Calculated properties

[r²SCAN] cubic ZnSe, substitutional Sn on the Zn site (SnZn): Q_Bader(Sn), q = +2 = 1.34 e, Q_Bader(Sn), q = +1 = 1.07 e, Q_Bader(Sn), q = 0 = 0.91 e
[r²SCAN] monoclinic Al7BN8 (Cm), substitutional Sn on the B site (SnB), an ordered alloy: Q_Bader(Sn), q = +1 = 2.07 e, Q_Bader(Sn), q = -1 = 1.05 e
[r2SCAN+rVV10] h-BN (P63/mmc), substitutional Sn on the B site (SnB): Q_Bader(Sn), q = +1 = 2.20 e, Q_Bader(Sn), q = 0 = 1.66 e, Q_Bader(Sn), q = -1 = 1.22 e
[r2SCAN+rVV10] rhombohedral Sb2Te3, substitutional Sn on the Sb site (SnSb): Q_Bader(Sn), q = -1 = 0.66 e
[r2SCAN+rVV10] fluorinated rutile SnO2(110), with 9.3 F per nm², top Sn atom (originally bonded to 5 O and 1 F) carrying 1 HCOO (the surface has 1 F fewer), 1.29 nm² cell (remark: a state may be metastable; sensitive to the slab's thickness): atoms-in-molecules (AIM) Bader charge of Sn = 2.58 e, Q_Bader(ligands, total) = -0.59 e, outward relaxation of the Sn atom = 0.16 angstrom, shortest tin–surface bond length = 2.11 angstrom, number of surface atoms still bonded to the Sn atom = 5
[r²SCAN] tetragonal perovskite PbTiO3, substitutional Sn on the Ti site (SnTi): Q_Bader(Sn), q = 0 = 2.54 e
[HSE06] Sn_W point defect in suspended monolayer 2H-WS2 (remark: such sites, shapes and spins missed their lab check): net Bader charge of Sn in the -1 charge state = 1.69 e, μ_spin, net, at charge -2 = 0.0 Bohr magnetons, nearest-neighbour Sn–S distance in charge state -2 = 2.50 angstrom, net Bader charge of Sn in the -2 charge state = 1.72 e